DFT results

Task: estimate the DFT-PBEsol result for a neutral Cu interstitial defect (Cu<sub>i</sub>) in Ge<sub>11</sub>Si (P3m1) (36-atom cell).
Answer: max. displacement of host atoms 0.062 Å